DFT (r2SCAN) gives Mg2AgAl (#63) (remark: elastically unstable) an elastic constant C44 of -11.2 GPa, an elastic constant C55 of 28.4 GPa and an elastic constant C66 of 41.0 GPa.
r2SCAN+rVV10 gives Ba4PdP2 (I-42d) an elastic constant C11 of 72.3 GPa, an elastic constant C12 of 16.0 GPa, an elastic constant C13 of 15.9 GPa, an elastic constant C33 of 66.7 GPa, an elastic constant C44 of 15.6 GPa and an elastic constant C66 of 13.6 GPa.
DFT (r2SCAN) gives Fe2NbGe (#225) an elastic constant C11 of 270 GPa, an elastic constant C12 of 128 GPa and an elastic constant C44 of 105 GPa.
DFT (r2SCAN) gives BiRuO4 (#63) an elastic constant C44 of 17.0 GPa, an elastic constant C55 of 90.2 GPa and an elastic constant C66 of 65.2 GPa.